Calculated properties

Calculations on a (101)-oriented Pb4SiGe surface (space group No. 123) (12.4 Å film) with PW91 yield a work function φ of 3.7 eV.